| Compound | Case | Method | Remark | Result |
|---|---|---|---|---|
| Ru(C₅H₅)(CO)₂I as a crystalline solid | molecular crystal, space group P21/c, 4 formula units per primitive cell, an ordered model of a disordered crystal | PBE0-D4//rev-vdW-DF2 | the same calculation in rev-vdW-DF2 missed its lab check on differences between like compounds | static sublimation energy without vibrational contributions 99.5 kJ/mol; enthalpy change on sublimation at 298 K 94.4 kJ/mol; D4 London dispersion contribution to the sublimation energy (no vibrations) 86.6 kJ/mol |
| solid In(py)Br3 | molecular crystal, space group Pbca, 8 formula units per primitive cell | rev-vdW-DF2 | this method missed its lab check on differences between like compounds; the crystal's structure is less sure, from a coarse mesh; this functional's sublimation energies depend on the pseudopotentials | static sublimation energy without vibrational contributions 117.2 kJ/mol; enthalpy change on sublimation at 298 K 111.8 kJ/mol; energy cost of breaking up the lattice into free molecules without geometry relaxation 120.9 kJ/mol; ΔE_intra (crystal conformation → relaxed gas-phase conformation) -3.7 kJ/mol |
| solid C12H26Br2N2Si (SMILES CC1C(C)N(C(C)(C)C)[Si](Br)(Br)N1C(C)(C)C) | molecular crystal, space group P21/c, 4 formula units per primitive cell, an ordered model of a disordered crystal | r²SCAN-D4//rev-vdW-DF2 | the same calculation in rev-vdW-DF2 missed its lab check on differences between like compounds | static sublimation energy without vibrational contributions 86.1 kJ/mol; estimated sublimation enthalpy ΔH_sub at 298 K (static ΔE_sub − 2RT) 81.1 kJ/mol; D4 London dispersion contribution to the sublimation energy (no vibrations) 61.2 kJ/mol |
| solid Zr(C5Me5)(BH4)2Cl | molecular crystal, space group P21/c, 4 formula units per primitive cell | r²SCAN+rVV10//rev-vdW-DF2 | the same calculation in rev-vdW-DF2 missed its lab check on differences between like compounds | static sublimation energy without vibrational contributions 109.0 kJ/mol; estimated sublimation enthalpy ΔH_sub at 298 K (static ΔE_sub − 2RT) 104.0 kJ/mol |
| solid Ga(iPr-guan)3 | molecular crystal, space group P-1, 2 formula units per primitive cell, hypothetical packing copied from the In analogue | PBE0-D4//rev-vdW-DF2 | the same calculation in rev-vdW-DF2 missed its lab check on differences between like compounds | static sublimation energy without vibrational contributions 121.2 kJ/mol; estimated sublimation enthalpy ΔH_sub at 298 K (static ΔE_sub − 2RT) 116.3 kJ/mol; D4 London dispersion contribution to the sublimation energy (no vibrations) 148.2 kJ/mol |
| the sublimation 1/2 In2(C5H9O2)2(Et)4(s) → InC9H19O2(g) (C5H9O2 has SMILES [O-]CC1CCCO1) | molecular crystal, space group P21/c, 4 formula units per primitive cell, hypothetical packing copied from the Al analogue | PBE0-D4//rev-vdW-DF2 | the same calculation in rev-vdW-DF2 missed its lab check on differences between like compounds | static sublimation energy without vibrational contributions 140.5 kJ/mol; estimated sublimation enthalpy ΔH_sub at 298 K (static ΔE_sub − 2RT) 135.5 kJ/mol |
| solid Ru(C8H10O)(acac)2 (C8H10O has SMILES C1=CC2CC=CC(C1)O2) | molecular crystal, space group P-1, 2 formula units per primitive cell | r²SCAN-D4//rev-vdW-DF2 | the same calculation in rev-vdW-DF2 missed its lab check on differences between like compounds | static sublimation energy without vibrational contributions 131.1 kJ/mol; estimated sublimation enthalpy ΔH_sub at 298 K (static ΔE_sub − 2RT) 126.2 kJ/mol; D4 London dispersion contribution to the sublimation energy (no vibrations) 85.7 kJ/mol |
| HgBr₂ as a crystalline solid | molecular crystal, space group Cmc21, 2 formula units per primitive cell | PBE0-D4//rev-vdW-DF2 | the same calculation in rev-vdW-DF2 missed its lab check on differences between like compounds | static sublimation energy without vibrational contributions 87.4 kJ/mol; enthalpy change on sublimation at 298 K 83.8 kJ/mol; D4 London dispersion contribution to the sublimation energy (no vibrations) 66.7 kJ/mol |
| the sublimation 1/2 Ga2(C2H6NO)2(Me)4(s) → GaC4H12NO(g) (C2H6NO has SMILES CN(C)[O-]) | molecular crystal, space group P21/c, 2 formula units per primitive cell | PBE0-D4//rev-vdW-DF2 | the same calculation in rev-vdW-DF2 missed its lab check on differences between like compounds | static sublimation energy without vibrational contributions 132.8 kJ/mol; enthalpy change on sublimation at 298 K 124.7 kJ/mol |
| reaction 2 ZnCl₂(s) = Zn₂Cl₄(g) | framework structure, space group I-42d, 2 formula units per primitive cell | rev-vdW-DF2 | this method missed its lab check on differences between like compounds; this functional's sublimation energies depend on the pseudopotentials | static sublimation energy without vibrational contributions 190.2 kJ/mol; enthalpy change on sublimation at 298 K 185.3 kJ/mol |
| sublimation 1/2 Al2(StBu)6(s) → AlC12H27S3(g) | molecular crystal, space group P-1, 1 formula unit per primitive cell, an ordered model of a disordered crystal | PBE0-D4//rev-vdW-DF2 | the same calculation in rev-vdW-DF2 missed its lab check on differences between like compounds | static sublimation energy without vibrational contributions 162.4 kJ/mol; estimated sublimation enthalpy ΔH_sub at 298 K (static ΔE_sub − 2RT) 157.5 kJ/mol |
| solid Ba(C11H21N2)2 (C11H21N2 has SMILES CC(=CC(C)=NC(C)C)[N-]C(C)C) | molecular crystal, space group C2/c, 2 formula units per primitive cell, hypothetical packing copied from the Sr analogue | rev-vdW-DF2 | this method missed its lab check on differences between like compounds; this functional's sublimation energies depend on the pseudopotentials | static sublimation energy without vibrational contributions 150.6 kJ/mol; estimated sublimation enthalpy ΔH_sub at 298 K (static ΔE_sub − 2RT) 145.6 kJ/mol; energy cost of breaking up the lattice into free molecules without geometry relaxation 156.5 kJ/mol; ΔE_intra (crystal conformation → relaxed gas-phase conformation) -5.9 kJ/mol |